DFT results

When a CoCl$_{2}$ adsorbate on Si-terminated CoSi$_{2}$(111) bearing 10.8 H atoms nm⁻² (1.12 nm² cell) is calculated with rev-vdW-DF2, the shortest Co–Si bond length between adsorbate and surface is 2.28 Å, the nearest-neighbor distance from adsorbate Co to surface Co is 2.56 Å, the shortest Cl–Si bond length between adsorbate and surface is 2.21 Å and the Co–Cl bond length in the adsorbate is 2.43 Å.